{"formula": "PbSi3C4", "sg": "P3m1", "xc": "optB88-vdW", "V/N [Å³/atom]": 12.6}
{"formula": "GaAlO3", "sg": "R32", "xc": "MACE-MPA-0 (machine-learned potential)", "elastic tensor component C44 [GPa]": 105.0, "Poisson's ratio ν_H in the Hill approximation": 0.277, "polycrystalline longitudinal sound velocity [km/s]": 8.581, "transverse wave speed c_T in a polycrystalline solid [km/s]": 4.763, "elastic-constant Debye temperature T_D [K]": 750.1}